Calculated properties

At the DFT-r2SCAN level, NaAgTe [P4/nmm] shows an E_form of -0.66 eV/atom. According to PET-MAD-S 1.6 (machine-learned potential), BaAl [Cmcm] has an E_form of -0.24 eV/atom. At the MS2 level, NiPtZr2Ge2 [P-4m2] (remark: doubtful: it includes the strain energy of another functional's geometry) shows an E_form of -0.92 eV/atom. At the rSCAN level, zircon-type VScO4 (remark: doubtful: it includes the strain energy of another functional's geometry) shows an E_form of -3.19 eV/atom. At the OFR2 level, TiZrHf2N2 [Amm2] shows an E_form of -1.41 eV/atom. At the DFT-r2SCAN level, Cu4Sc3Y [P4/mmm] shows an E_form of -0.26 eV/atom. According to rSCAN, Sc4Si3Ge [Cm] (remark: doubtful: it includes the strain energy of another functional's geometry) has an E_form of -0.89 eV/atom. According to BEEF-vdW, Al4Ir5Ta [P4/mmm] has an E_form of -0.91 eV/atom. According to PBEsol+D3(BJ), In2ZnLaAl [I-4m2] has an E_form of -0.31 eV/atom. At the LAK level, ScLaAsTe [R3m] shows an E_form of -1.50 eV/atom. At the DFT (LDA) level, Ga8P7As [R3m] (remark: doubtful: it includes the strain energy of another functional's geometry) shows an E_form of -0.39 eV/atom. According to r2SCAN+D3(BJ)-ATM, Zn2PS4 [I-42m] has an E_form of -0.50 eV/atom. At the PET-OMat-S+D3(BJ) (machine-learned potential) level, Cd2SSe [Pmc21] shows an E_form of -0.62 eV/atom. At the WC level, ScK2CsP2O8 [P-3m1] (remark: doubtful: it includes the strain energy of another functional's geometry) shows an E_form of -2.59 eV/atom. According to WC, KN3 [R-3m] has an E_form of -0.34 eV/atom. In experiments on KN3 (I4/mcm), the formation enthalpy is -0.33 kcal/mol. According to LAK, NbLiSe3 [R3c] (remark: doubtful: it includes the strain energy of another functional's geometry) has an E_form of -0.86 eV/atom.